DFT results

HfPdSi (Pnma), neutral Hf-on-Pd antisite, 24-atom cell, from the pure elements
functional: r2SCAN+SOC
formation energy: 1.95 eV

intermetallic Y$_3$Sc$_3$RhPb$_2$ (P-62m, no. 189)
functional: PET-OMAD-S (machine-learned potential)
shear modulus (Hill average): 29.44 GPa
Young's modulus (Hill average): 76.55 GPa
elastic constant C11: 100.3 GPa
elastic constant C12: 38.39 GPa
elastic constant C13: 54.58 GPa
elastic constant C33: 78.89 GPa

ordered CsK$_{0.5}$Rb$_{0.5}$Te$_{0.5}$Se$_{2.5}$ (Cm, no. 8)
functional: LDA
electron effective mass: 0.55 m_e

ordered Zr$_{0.5}$Ti$_{0.5}$N (P-3m1, no. 164)
functional: r²SCAN
density of states within about 0.4 eV of the Fermi level: 0.366 states/eV per atom

intermetallic Ti$_2$Ir$_3$Rh$_3$ (P-6m2, no. 187), Mn substituting for Ti (site 2 of 2), sublattice concentration 1/6
functional: PBEsol
substitution energy: 2.05 eV

intermetallic Zr$_2$CrZn (110) surface (P4/mmm, no. 123), 6.9 Å thick layer
functional: r²SCAN
mean distance to the nearest neighbour: 2.805 Å
distance between the film's outermost nuclei: 4.801 Å
shortest distance between two atoms: 2.733 Å

Ag$_2$SnTe$_3$ (silver tin telluride) (Cc, no. 9), S substituting for Te (site 3 of 3), sublattice concentration 1/18
functional: PBEsol
calculated gap between filled and empty levels: 0.036 eV

SrRuSb$_2$ (strontium ruthenium antimonide) (P4/nmm, no. 129), (100) surface, 6.5 Å thick layer
functional: v2-sregTM
work function: 3.56 eV

BaWN$_3$ (barium tungsten nitride) (C2/m, no. 12)
functional: PBEsol
formation energy: -0.73 eV/atom

C1 Sc3 Si1 (Pm-3m, no. 221)
functional: HSEsol
density of states within about 0.4 eV of the Fermi level: 0.374 states/eV per atom

intermetallic ScNbRuRh (F-43m, no. 216)
functional: LDA
density of states within about 0.2 eV of the Fermi level: 0.827 states/eV per atom
mean Fermi velocity: 3.162 10⁵ m/s

intermetallic Co$_2$PtNi$_8$ (100) surface (C2/m, no. 12), 12.3 Å thick layer
functional: MACE-MPA-0 (machine-learned potential)
surface energy: 2.88 J/m2